Calculated properties

Formula & Symmetry & System & Theory & Remark & Result \\
\hline
triclinic Co2AgCu & No. 1 & - & GGA-PBEsol & - & average DOS within approximately ±0.4 eV of the Fermi level 0.971 states/eV per atom; electron spin polarization in an energy window around E_F -65.55 %; maximum site-projected spin moment 1.665 Bohr magnetons \\
hexagonal Nb3CN2 & No. 187 & - & revTPSS & - & average DOS within approximately ±0.4 eV of the Fermi level 0.386 states/eV per atom \\
monoclinic Al3B5N8 & No. 8 & germanium dopant on an aluminum site (Ge(Al)) (site 1 of 3), 1 of 6 replaced & GGA-PBEsol & - & total magnetization of the cell 0.934 Bohr magnetons; maximum site-projected spin moment 0.168 Bohr magnetons \\
NiSnO2Cl2 & Pmm2 & sheet, 2 layers & rev-vdW-DF2 & - & computed E_g 0.0 eV \\
SrMnSbF & P4/nmm & - & GGA-PBEsol & - & maximum site-projected spin moment 3.516 Bohr magnetons \\
delta-AuSn & P63/mmc & (10-10) surface, 7.5 Å film & GGA-PBEsol & - & average DOS within approximately ±0.2 eV of the Fermi level 0.575 states/eV per atom \\
cubic ordered In0.75Ga0.25P & No. 215 & - & GGA-PBEsol & - & ΔH_mix relative to GaP (F-43m) and InP (F-43m) 16.01 meV per atom \\
V2SnPtS4Se4 & - & nanosheet & PET-OMat-S (machine-learned potential) & doubtful: the cell and its end members may not have kept one structure & E_mix (reference: VSnS2Se2 and VPtS2Se2 sheets of the same type) 6.636 meV per atom \\
ZrSnS4 & P2/m & - & GGA-PBE & - & average DOS within approximately ±0.4 eV of the Fermi level 0.121 states/eV per atom \\
CuAu-ordered Al0.5Ga0.5As & No. 115 & neutral missing arsenic atom (v(As)), relative to the pure elements, supercell of 32 atoms & MACE-MPA-0+D3(BJ) (machine-learned potential) & - & energy of formation 3.1 eV \\
NbMn & Cmmm & (010) surface, 11.1 Å film & GGA-PBEsol & - & surface energy σ 2.2 J/m2 \\
rhombohedral scandium sesquioxide (Sc2O3) & No. 167 & (0001)-oriented surface, 9.4 Å thick film & GGA-PBEsol & - & average distance from each atom to its closest neighbor 2.018 Å; geometric slab thickness excluding atomic radii 7.020 Å; min. internuclear distance 1.941 Å \\
(010) orthorhombic Fe3Pd surface & No. 65 & 8.4 Å thick film & GGA-PBE & - & E_vac − E_F 4.7 eV \\
cubic RuCoAl2 & No. 225 & neutral aluminum on the ruthenium site (Al(Ru)), relative to the pure elements, supercell of 32 atoms & GGA-PBEsol & - & energy of formation 1.0 eV \\
orthorhombic ferric niobate (FeNbO4) & No. 65 & (010)-oriented surface, 13.4 Å thick film & SevenNet-0 (machine-learned potential) & not the ground state & surface energy σ 0.3 J/m2 \\
orthorhombic TiSiGe & No. 22 & - & GGA-PBEsol & - & volume per atom 15 Å^3/atom \\
NaNbO3 & R3c & Zr substituting for Nb, 1 in 6 & GGA-PBE & - & unit-cell edge length a 5.570 Å; unit-cell parameter c 13.97 Å; average distance from the dopant site to its 3 nearest neighbors 2.025 Å; change in average atomic volume 1.801 % \\
ST12 germanium & - & - & GGA-PBEsol & - & computed maximum bandgap in the neighbourhood of the Fermi energy 0.326 eV; computed energy gap between occupied and unoccupied states 0.326 eV \\
trigonal InGa2P3 & No. 156 & neutral missing phosphorus atom (v(P)) (next to 4 Ga), simulation box of 24 atoms & r²SCAN & doubtful: the moment doesn't fit the electron count, so bands are partly filled on this k-mesh & computed energy gap between occupied and unoccupied states 0.000 eV \\
trigonal CuZnO2 & No. 156 & nitrogen dopant on an oxygen site (N(O)) (site 2 of 6), 1 of 18 replaced & r²SCAN & - & ΔE_sub 4.1 eV \\
monoclinic YSc2Al3N6 & No. 8 & neutral missing aluminum atom (v(Al)) (6-fold site), simulation box of 24 atoms & GGA-PBE & - & total magnetization of the cell 1 Bohr magnetons; maximum site-projected spin moment 0.220 Bohr magnetons \\
(11-20) trigonal NiZnInSb surface & No. 156 & 4.2 Å thick film & GGA-PBE & - & average DOS within approximately ±0.2 eV of the Fermi level 0.876 states/eV per atom \\
rhombohedral ordered Mg0.5Cd0.5Sn0.5Ge0.5O3 & No. 146 & - & GW (G0W0 from PBE) & - & computed E_g 3.1 eV \\
hexagonal MoNbS2Se2 & No. 187 & chlorine dopant on a selenium site (Cl(Se)), 1 of 8 replaced & PBE+D3(BJ) & doubtful & average DOS within approximately ±0.4 eV of the Fermi level 0.301 states/eV per atom \\